Calculations on HCHO on Si-terminated C54-TiSi2(111) with rev-vdW-DF2 (remark: this method missed its lab check) yield an adsorption energy (negative if bound) of -1.54 eV and a formation energy (against CH4(g), H2O(g) and H2(g)) of 0.79 eV.
With LAK on r²SCAN geometries, we obtain for diamond-structure Ge (Fd-3m) in which C replaces 0.781% of the atoms (N_C = 3.4×10²⁰ cm⁻³) (periodic dopants in the neutral charge state, undoped r2SCAN lattice vectors, spin-orbit effects omitted, bottom of the conduction band taken at L) (remark: not checked against measurements) a shift on doping of the lowest level into which the conduction band edge splits of -0.449 eV, a spectral weight of the lowest level into which the conduction band edge splits of 9 %, a shift on doping of the second-lowest level into which the conduction band edge splits of -0.023 eV, a spectral weight of the second-lowest level into which the conduction band edge splits of 72 %, a shift on doping of the third-lowest level into which the conduction band edge splits of 0.037 eV and a spectral weight of the third-lowest level into which the conduction band edge splits of 12 %.
Calculations on Gd/Nb co-doped tetragonal Hf0.5Zr0.5O2 (P42/nmc) with 12.5% Gd and 12.5% Nb on the cation sites (zero pressure, one Hf12Zr12Gd4Nb4O64 SQS) with HSE06 on r²SCAN+rVV10 geometries (remark: not checked against measurements; 4f levels left out) yield a highest filled level relative to the polar Pca21 phase's (aligned at the anions) of -0.09 eV and a lowest empty level relative to the polar Pca21 phase's (aligned at the anions) of 0.18 eV.
Calculations on the reaction SiH3SiHSiH3* → SiH3SiH* + SiH3* on Si-terminated PtSi(011) (axes b < a < c) with r²SCAN+rVV10//rev-vdW-DF2 (remark: not checked against measurements) yield a reaction energy (each species adsorbed separately) of -0.47 eV.